Calculated properties

At the LAK level, interstitial H in a stack of orthorhombic Hf0.5Zr0.5O2 between TiN(111) electrodes (1.8 Å from the electrode's outer plane at interface 2, 6.3×10¹³ per cm²) (remark: one site in one model) shows a number of electrons donated to the metal gate by the defect, Bader partitioning of -0.15 and a Bader effective charge of the H atom (negative = electrons gained) of -0.70 e. At the r2SCAN level, Ti on Zr's site in a stack of monoclinic ZrO2(010) between TiN(001) electrodes (2.0 Å from the electrode's outer plane at interface 1, at a site bonded to 1 N + 6 O, 9.2×10¹³ per cm²) (remark: one site in one model) shows a number of electrons donated to the metal gate by the defect, Bader partitioning of -0.26, a closest-neighbor bond length of the Ti atom, to O of 1.94 angstrom and a Bader effective charge of the Ti atom (negative = electrons gained) of 2.10 e. According to LAK, interstitial H in a stack with an a-HfO2 dielectric and W(110) top and bottom electrodes (1.6 Å from the electrode's outer plane at interface 1, 8.8×10¹³ per cm²) (remark: one site in one model) has a number of electrons donated to the metal gate by the defect, Bader partitioning of -0.41 and a Bader effective charge of the H atom (negative = electrons gained) of -0.50 e. According to HSE06, interstitial H in a stack of orthorhombic Hf0.5Zr0.5O2 between W(001) electrodes with 6.0 more O per nm² (0.9 Å from the electrode's outer plane at interface 2, 7.5×10¹³ per cm²) (remark: one site in one model) has a number of electrons donated to the metal gate by the defect, Bader partitioning of -0.35 and a Bader effective charge of the H atom (negative = electrons gained) of -0.45 e. At the r2SCAN level, interstitial oxygen in an a-HfO2 stack contacted on both sides by TaN(001) electrodes (6.6 Å from the electrode's outer plane at interface 1, in the amorphous HfO2, 8.0×10¹³ per cm²) (remark: one site in one model; the defect moves or rebonds away from this site) shows a number of electrons donated to the metal gate by the defect, Bader partitioning of -0.48, a Bader effective charge of the O atom (negative = electrons gained) of -1.33 e and a closest-neighbor bond length of the O atom, to Hf of 2.01 angstrom. At the r2SCAN level, oxygen vacancy defect in an amorphous HfO2 capacitor with top and bottom Pt(111) electrodes (3.5 Å from the electrode's outer plane at interface 1, in the amorphous HfO2, at a site bonded to 3 Hf, 9.9×10¹³ per cm²) (remark: one site in one model; includes another atom's leaving its site) shows a number of electrons donated to the metal gate by the defect, Bader partitioning of 0.81 and a minimum Hf-Hf distance across the vacant site of 3.18 angstrom. At the HSE06 level, N-for-O substitution in the amorphous Al2O3 layer of an Mo(110)-electrode stack (4.9 Å from the electrode's outer plane at interface 1, in the amorphous Al2O3, at a site bonded to 3 Al, 8.9×10¹³ per cm²) (remark: one site in one model) shows a number of electrons donated to the metal gate by the defect, Bader partitioning of -0.09, a closest-neighbor bond length of the N atom, to Al of 1.76 angstrom and a Bader effective charge of the N atom (negative = electrons gained) of -2.39 e. According to PBEsol, C on O's site in a stack of amorphous Al2O3 between TaN(001) electrodes with 4.8 more O per nm² (2.1 Å from the electrode's outer plane at interface 1, at a site bonded to 2 Al + 1 Ta, 8.0×10¹³ per cm²) (remark: one site in one model) has a number of electrons donated to the metal gate by the defect, Bader partitioning of -0.25 and a Bader effective charge of the C atom (negative = electrons gained) of -1.73 e.